Computed values

Formula	Case	Theory	Remark	E(host + dissolved gas) − E(host) − E(free gas) [eV]
amorphous TiSi2O6	one He atom, at one cell's lowest site, centred 2.76 Å from the nearest atom of the undisturbed glass, closest contact He to O 2.84 Å	rev-vdW-DF2 on r²SCAN+rVV10 geometries	not checked against measurements; a learned potential made the glass; bonds of the glass change; counted from a lower form of the glass	-0.04